| formula | space group | case | method | remark | result | expt. |
|---|---|---|---|---|---|---|
| Al8P7As | R3m, rhombohedral | - | GFN1-xTB (tight binding) | - | volume 21 Å³ per atom | - |
| MgCd2HgTe4 | P-42m, tetragonal | - | HISS | - | lowest optical phonon at the zone centre (negative if imaginary) 31.12 cm⁻¹ | - |
| NaLiCdO2 | C2/m | +2.25% biaxial strain in the (001) plane | evGW0@r²SCAN | - | calculated band gap 2.7 eV | - |
| ScGaN2 | R-3m | at 7.5 GPa | PBEsol on HSE06 bands + SOC | doubtful | electron mobility at 300 K (mean over directions) 306.0 cm²/(V s); electron mobility at 300 K (in the basal plane) 299.4 cm²/(V s); electron mobility at 300 K (along c) 319.1 cm²/(V s); hole mobility at 300 K (mean over directions) 124.7 cm²/(V s); hole mobility at 300 K (in the basal plane) 53.97 cm²/(V s); hole mobility at 300 K (along c) 266.1 cm²/(V s) | - |
| NbReSeTe3 | P3m1 | - | PBEsol+SOC | - | density of states within about 0.2 eV of the Fermi level 0.801 states/eV per atom; largest orbital moment on one atom, in size 0.043 μB | - |
| Cs2NaRhF6 | Fm-3m, cubic | +4.5% (001) biaxial strain, out-of-plane dimension fixed | r2SCAN | without LO-TO splitting | highest zone-center phonon 489 cm⁻¹ | - |
| NaAgAl2S4 | I-4, tetragonal | under biaxial strain of -2% in the (001) plane | r2SCAN | - | calculated smallest direct gap 3.265 eV | - |
| PtSBr2 | P21/m | -2% biaxial strain in the (100) plane | r²SCAN+rVV10 | - | lowest optical phonon at the zone centre (negative if imaginary) 35.23 cm⁻¹ | - |
| TiTaMnNi | F-43m, cubic | - | rev-vdW-DF2 | - | density of states within about 0.2 eV of the Fermi level 1.105 states/eV per atom; mean Fermi velocity 2.832 10⁵ m/s | - |
| BaSi2 (barium disilicide) | P6_3/mmc, hexagonal | cell parameters taken from SrSi2 | r2SCAN | - | calculated band gap 0.0 eV | unstrained BaSi2 (phase not stated): band gap 1.3 eV (approximate value) |
| Mg2LiInSe4 | Cm, monoclinic | - | r2SCAN | - | formation energy -1.2 eV per atom | - |
| CaAg2Se2 | I4/mmm, tetragonal | - | HSE06 | - | volume 23 Å³ per atom | - |
| Ti2SSeTe2 | Imm2 | - | PBEsol+DMFT | - | largest lasting moment of a d shell in the paramagnet 0.020 μB; largest instantaneous moment of a d shell 1.541 μB | - |
| MgZn4SSe4 | I-4m2 | +2% uniaxial strain along [001], other dimensions held | HSE06 | - | calculated band gap 2.6 eV | - |
| CaSiP2O8 | C2/m | - | r²SCAN+D3(BJ)-ATM | - | formation energy -2.8 eV per atom | - |
| AuIn2SbTe2 | I-4m2 | - | r2SCAN | - | volume 34 Å³ per atom | - |
| Mg2Sc6CO | Fm-3m, cubic | - | PBEsol | - | Poisson's ratio (Hill average) 0.257; longitudinal speed of sound in a polycrystal 7.061 km/s; transverse speed of sound in a polycrystal 4.038 km/s; elastic Debye temperature 506.5 K | - |
| ScSb2Se2S2Br | C2/m | +1% uniaxial strain along [010] | r²SCAN+D3(BJ) | - | volume 25 Å³ per atom | - |
| Al3GaTeSe2S | Pm | - | HSE06+D3(BJ) | - | hole mass (harmonic mean over directions) 0.410 m_e; shear modulus (Hill average) 20.67 GPa; Young's modulus (Hill average) 51.75 GPa; highest zone-centre vibration of the computed cell 467.8 cm⁻¹; energy of mixing from Ga4TeSe2S and Al4TeSe2S in the Pm structure -14.85 meV/atom; Poisson's ratio (Hill average) 0.252 | - |
| NbRhZn | I4mm, tetragonal | - | AM05 | doubtful: it includes the strain energy of another functional's geometry | formation energy -0.3 eV per atom | - |
| Ti3MoRu2 | Cmmm, orthorhombic | - | PET-OMat-S (machine-learned potential) | - | formation energy -0.5 eV per atom | - |
| MgHg2Zn3O6 | P3m1, trigonal | - | optPBE-vdW | - | formation energy -1.3 eV per atom | - |
| Al3PAsSb | C222, orthorhombic | under uniaxial strain of -2% in the [010] direction | B3PW91 | - | calculated smallest direct gap 2.227 eV | - |
| InAlSb2 | P-4m2 | - | PBEsol | - | calculated smallest direct gap 0.495 eV | - |